Within a mean-field microkinetic model on RPBE//rev-vdW-DF2 (worse than guessing on published processes), thermal ALD Rh on Rh(111), pulse sequence RhF₆ → 1,3-cyclohexadiene (doses: 10 Pa for 2 s then 100 Pa for 10 s, with 5 s purges, chd: 1,3-cyclohexadiene) (remark: this model missed its lab check; saturation is unsure, as dense layers rebuild the surface; no growth of Rh, with solid RhF3 favoured; that may be false, as this functional puts deposition too far uphill) is found to have a net per-cycle Rh growth at 100 °C of 0.00 atoms/nm², a net per-cycle Rh growth at 200 °C of 0.00 atoms/nm² and a net per-cycle Rh growth at 300 °C of 0.00 atoms/nm². Within a mean-field microkinetic model on optB88-vdW//rev-vdW-DF2 (worse than guessing on published processes), thermal ALD of RhSi on Si-terminated MnP-type RhSi(011) (axes b < a < c) from Rh(acac)(CO)2, then SiHCl3, then H2 (doses: 10 Pa for 2 s then 100 Pa for 10 s then 100 Pa for 10 s, with 5 s purges, acac: acetylacetonate) (remark: this model missed its lab check; growth from the precursor alone may be false; the precursor already loosens a ligand as it lands; the model has no sink for the precursor's carbon, so any that stays limits growth; some by-products' volatility is assumed; no growth of RhSi, with solid SiO2 favoured; that may be false, as this functional puts deposition too far uphill; not yet steady) is found to have a net per-cycle Rh growth at 100 °C of 0.027 atoms/nm² and a net per-cycle Si growth at 100 °C of 0.00 atoms/nm².